compound & space group & case & theory & remark & result \\
\hline
Ca5Ge3 & I4/mcm & As substituting for Ge (9-fold site), 1 in 12 & DFT-r2SCAN & - & lattice constant a 7.655 Å; lattice constant c 14.85 Å; mean distance from the doped site to its nearest neighbour 2.551 Å; change in volume per atom -0.678 % \\
LaRh2B2N & I4/mmm & O-on-N substitution, on 1 of 5 sublattice sites & DFT-HSE06 & - & substitution energy -1.62 eV \\
Ta4NiP & P4/mcc & (101) surface plane, d_slab = 3.8 Å & DFT-HSE06 & doubtful: it includes the strain energy of another functional's geometry & surface energy 2.50 J/m² \\
BaFeNiP2 & Imm2 & Eu substituting for Ba, 1 in 6 & DFT-PBEsol & - & substitution energy 0.03 eV \\
Hg2ZnTe3 & Cc & - & DFT-PBEsol & - & lowest optical phonon at the zone centre (negative if imaginary) 22.43 cm⁻¹ \\
Ga2SeS & R3m & sheet, 1 layer & r2SCAN+D3(BJ) & - & cleavage energy 0.26 J/m² \\
Pt3Ni5 & R3m & (11-20) surface, 5.3 Å film & DFT-PBEsol & - & net moment 0.58 μB per atom \\
Ba2Mg6Ge3 & P-62m & - & DFT-r2SCAN & - & reflectance at 589 nm 49.34 %; refractive index at 589 nm 4.188; extinction coefficient at 589 nm 2.480; refractive index at 193 nm 0.645; extinction coefficient at 193 nm 1.683 \\